compound & space group & case & functional & energy of the lowest unoccupied d state above the CBM (G0W0 from r2SCAN) [eV] \\
\hline
FeCa2SbO6 & #14 & - & spin-polarised G₀W₀@r²SCAN & 0.00 \\
VB2O4 & #4 & start: r²SCAN & spin-polarised G₀W₀@r²SCAN & 0.00 \\